## Li4Cu2SbAs in I-42d
r²SCAN results
electron effective mass for density of states calculations: 1.27 m_0
electron effective mass in the lightest direction: 0.38 m_0
m*_e along the heaviest axis: 0.40 m_0
energy of the next band above the CBM at the same k-point, relative to the CBM: 0.00 eV
hole density-of-states effective mass: 1.07 m_0
m_h* along the lightest direction: 0.26 m_0

## TlInCl2 in Pmma
r2SCAN+rVV10 results
electron effective mass for density of states calculations: 0.80 m_0
electron effective mass in the lightest direction: 0.30 m_0
m*_e along the heaviest axis: 0.39 m_0
energy of the next band above the CBM at the same k-point, relative to the CBM: 0.49 eV
hole density-of-states effective mass: 0.49 m_0
m_h* along the lightest direction: 0.20 m_0

## KSnSb in R3m
r2SCAN+rVV10 results
electron effective mass for density of states calculations: 0.96 m_0
electron effective mass in the lightest direction: 0.22 m_0
m*_e along the heaviest axis: 0.46 m_0
energy of the next band above the CBM at the same k-point, relative to the CBM: 1.75 eV
hole density-of-states effective mass: 1.25 m_0
m_h* along the lightest direction: 0.13 m_0

## copper iron selenide in I-42d
r²SCAN results
electron effective mass for density of states calculations: 2.15 m_0
electron effective mass in the lightest direction: 1.73 m_0
m*_e along the heaviest axis: 1.97 m_0
energy of the next band above the CBM at the same k-point, relative to the CBM: 0.17 eV
hole density-of-states effective mass: 1.37 m_0
m_h* along the lightest direction: 0.67 m_0

## silver bismuth disulfide in Fd-3m
r2SCAN+D4 results
electron effective mass for density of states calculations: 1.11 m_0
smallest splitting between the lowest and next conduction bands near the conduction band minimum: 0.09 eV
electron effective mass in the lightest direction: 0.28 m_0
m*_e along the heaviest axis: 0.28 m_0
energy of the next band above the CBM at the same k-point, relative to the CBM: 0.24 eV
hole density-of-states effective mass: 2.66 m_0

## AgHg2SbBr2 in I-42d
r²SCAN results
electron effective mass for density of states calculations: 0.13 m_0
electron effective mass in the lightest direction: 0.13 m_0
m*_e along the heaviest axis: 0.14 m_0
energy of the next band above the CBM at the same k-point, relative to the CBM: 2.23 eV
hole density-of-states effective mass: 1.18 m_0
m_h* along the lightest direction: 1.07 m_0

## indium selenide chloride in P3m1
r2SCAN+rVV10 results
electron effective mass for density of states calculations: 0.24 m_0
electron effective mass in the lightest direction: 0.19 m_0
m*_e along the heaviest axis: 0.39 m_0
energy of the next band above the CBM at the same k-point, relative to the CBM: 3.56 eV
hole density-of-states effective mass: 2.69 m_0
m_h* along the lightest direction: 1.49 m_0

## Si5H4 in Imma
r2SCAN+rVV10 results
electron effective mass for density of states calculations: 1.05 m_0
electron effective mass in the lightest direction: 0.12 m_0
energy of the next band above the CBM at the same k-point, relative to the CBM: 0.42 eV
hole density-of-states effective mass: 0.85 m_0
m_h* along the lightest direction: 0.14 m_0
energy separation to the next band at the valence band maximum: 0.31 eV

## BaMgTe2 in R-3m
r2SCAN+rVV10 results
electron effective mass for density of states calculations: 1.02 m_0
electron effective mass in the lightest direction: 0.37 m_0
m*_e along the heaviest axis: 0.43 m_0
energy of the next band above the CBM at the same k-point, relative to the CBM: 0.77 eV
hole density-of-states effective mass: 0.46 m_0
m_h* along the lightest direction: 0.22 m_0

## cubic perovskite cesium tin triiodide
r²SCAN results
electron effective mass for density of states calculations: 0.712 m_0
electron effective mass in the lightest direction: 0.211 m_0
m*_e along the heaviest axis: 0.211 m_0
energy of the next band above the CBM at the same k-point, relative to the CBM: 0.00 eV
hole density-of-states effective mass: 0.047 m_0
m_h* along the lightest direction: 0.054 m_0

## rubidium zirconate in Cmcm
r²SCAN results
electron effective mass for density of states calculations: 0.47 m_0
electron effective mass in the lightest direction: 0.47 m_0
m*_e along the heaviest axis: 0.49 m_0
energy of the next band above the CBM at the same k-point, relative to the CBM: 1.07 eV
hole density-of-states effective mass: 3.64 m_0
m_h* along the lightest direction: 1.22 m_0

## RbSnIBr2 in P4/mbm
r2SCAN+rVV10 results
electron effective mass for density of states calculations: 0.40 m_0
electron effective mass in the lightest direction: 0.04 m_0
m*_e along the heaviest axis: 1.32 m_0
energy of the next band above the CBM at the same k-point, relative to the CBM: 0.60 eV
hole density-of-states effective mass: 0.12 m_0
m_h* along the lightest direction: 0.05 m_0